When aqueous [Ru(NO2)(H2O)5]²⁺ (octahedral, doublet, ligand bound by 1 N; ligand, in any protonation state: nitrite) is calculated with B3LYP-D4/C-PCM with no outer waters, the bond length from Ru to the ligand's N is 2.000 Å, the shortest bond length from Ru to water is 2.029 Å and the longest bond length from Ru to water is 2.155 Å.